Calculated properties

Crystal; System; Theory; Remark; Result
missing O atom near the interface of an Al2O3 film on Al0.25Ga0.75N(0001); 1.1 Å into the amorphous Al2O3 from interface 2, the N face, (000-1), of Al0.25Ga0.75N against Al2O3; HISS; "one site in one model; a nearby site is lower; a lower state of another sort isn't counted; the defect moves or rebonds away from this site; a lower structure may be missing; the same calculation in HSE06 missed its lab check"; +2/0 trap level above the Al0.25Ga0.75N valence band edge 2.12 eV
near-interface Si dangling bond with three N back-bonds at Si3N4 on both polar faces of Al0.25Ga0.75N; 1.0 Å into the amorphous Si3N4 from interface 2, the N face, (000-1), of Al0.25Ga0.75N against Si3N4; DFT-r2SCAN; "one site in one model; one charge is only metastable; the same calculation in HSE06 missed its lab check"; 0/-1 trap level above the Al0.25Ga0.75N valence band edge 2.93 eV
near-interface Ga dangling bond with three N back-bonds at SiO2 on both polar faces of Al0.25Ga0.75N; 0.6 Å into the Al0.25Ga0.75N from interface 1, the metal face, (0001), of Al0.25Ga0.75N against SiO2; DFT-r2SCAN; "one site in one model; the same calculation in HSE06 failed its lab check on Si and SiC"; +1/0 trap level above the Al0.25Ga0.75N valence band edge 2.38 eV